Calculated properties

At the WC level, Hf4AlGeC2 in P-6m2 shows a DOS near E_F (about ±0.2 eV) of 0.353 states/eV per atom.

According to DFT (PBEsol), Fe6PtAu in P4/mmm has a DOS near E_F (about ±0.2 eV) of 0.996 states/eV per atom, a spin polarization near the Fermi level of -59.63 % and a largest single-site spin moment (m_max) of 2.659 Bohr magnetons.

At the DFT (r2SCAN) level, a sheet of NbSe2 (+0.5% biaxial strain in its plane) shows a DOS near E_F (about ±0.2 eV) of 0.950 states/eV per atom, a total energy per atom referenced to zero strain of 0.643 meV per atom and an average in-plane stress (tensile positive) of 0.634 N/m.

According to optB88-vdW, Ni2AsSb in P-6m2 (at 8 GPa) has a DOS near E_F (about ±0.2 eV) of 0.528 states/eV per atom and an average Fermi velocity of 5.812 10⁵ m/s.

According to WC, RuNi in P3m1 has a DOS near E_F (about ±0.2 eV) of 1.563 states/eV per atom and a largest single-site spin moment (m_max) of 0.000 Bohr magnetons.

According to WC, a 2D slab of Zr2MoTiSe8 (remark: doubtful) has a DOS near E_F (about ±0.2 eV) of 0.478 states/eV per atom.

According to DFT (PBE), PtMg2 in Fm-3m (lattice fixed to that of PtIn2) has a DOS near E_F (about ±0.2 eV) of 0.314 states/eV per atom and an average Fermi velocity of 9.362 10⁵ m/s.

At the DFT (PBEsol) level, CdSiS2 in P-6m2 shows a DOS near E_F (about ±0.2 eV) of 0.211 states/eV per atom.

At the DFT (PBEsol) level, MoSiC2 in P3m1 ((10-10) in-plane biaxial strain of +2.4%) shows a DOS near E_F (about ±0.2 eV) of 0.405 states/eV per atom.

According to DFT (PBE), Nb3Sn in Pm-3m (at 1.5 GPa) has a DOS near E_F (about ±0.2 eV) of 1.025 states/eV per atom and an average Fermi velocity of 3.005 10⁵ m/s.

At the DFT (PBEsol) level, tetragonal cesium superoxide ((001) in-plane biaxial strain of -1.2%) shows a DOS near E_F (about ±0.2 eV) of 2.094 states/eV per atom, an average Fermi velocity of 0.997 10⁵ m/s, a total energy per atom referenced to zero strain of 1.714 meV per atom and a mean in-plane stress σ_∥ (positive = tensile) of -0.749 GPa.

According to DFT (PBE), ordered Ti0.6Zr0.4N in R-3m has a DOS near E_F (about ±0.2 eV) of 0.391 states/eV per atom.

At the DFT (PBEsol) level, LaNi2Si2 in I4/mmm shows a DOS near E_F (about ±0.2 eV) of 0.802 states/eV per atom.

According to DFT (PBEsol), V2O2Se in I41md has a DOS near E_F (about ±0.2 eV) of 0.831 states/eV per atom, a spin polarization near the Fermi level of 28.47 % and a largest single-site spin moment (m_max) of 1.133 Bohr magnetons.

At the DFT (r2SCAN) level, MnCoPdNi in Pmmm ((100) in-plane biaxial strain of -3%) shows a DOS near E_F (about ±0.2 eV) of 0.506 states/eV per atom, an average Fermi velocity of 4.831 10⁵ m/s, a spin polarization near the Fermi level of -45.32 % and a largest single-site spin moment (m_max) of 3.729 Bohr magnetons.

According to DFT (LDA), a 2D slab of HfTaSe4 (in-plane strain: -2%, biaxial) has a DOS near E_F (about ±0.2 eV) of 0.364 states/eV per atom.

At the DFT (PBEsol) level, RuIrCo in Imm2 (under uniaxial strain of -2.4% in the [001] direction) shows a DOS near E_F (about ±0.2 eV) of 1.132 states/eV per atom, an average Fermi velocity of 3.850 10⁵ m/s, a spin polarization near the Fermi level of -18.57 % and a largest single-site spin moment (m_max) of 0.890 Bohr magnetons.

At the PBE+D3(BJ) level, MoPtS4 in P-6m2 shows a DOS near E_F (about ±0.2 eV) of 0.542 states/eV per atom.

According to DFT (PBEsol), FeCoB2 in Pmc21 ((001) in-plane biaxial strain of -3.6%) has a DOS near E_F (about ±0.2 eV) of 0.542 states/eV per atom, a spin polarization near the Fermi level of -56.63 %, a largest single-site spin moment (m_max) of 1.072 Bohr magnetons and a mean in-plane stress σ_∥ (positive = tensile) of -19.07 GPa.

According to DFT (PBEsol), Ag2As2S3Te3 in Cm (+0.5% biaxial strain in the (001) plane) has a DOS near E_F (about ±0.2 eV) of 0.347 states/eV per atom.

According to DFT (PBEsol), NbPS in Immm has a DOS near E_F (about ±0.2 eV) of 0.598 states/eV per atom.

At the vdW-DF-C09 level, Pd2Au in Cmcm (at 8 GPa) shows a DOS near E_F (about ±0.2 eV) of 1.191 states/eV per atom.

At the DFT (PBEsol) level, B2 CoFe in Pm-3m (at 4.5 GPa) shows a DOS near E_F (about ±0.2 eV) of 0.736 states/eV per atom, an average Fermi velocity of 3.809 10⁵ m/s, a spin polarization near the Fermi level of -57.87 % and a largest single-site spin moment (m_max) of 2.715 Bohr magnetons. Experimentally, CoFe (CuZn type, Pm-3m) at ambient pressure has an ordered moment of 3 μB (for Fe, ordered state).

At the DFT (LDA) level, Ba2ZrTe4 in I4/mmm (remark: doubtful) shows a DOS near E_F (about ±0.2 eV) of 0.119 states/eV per atom.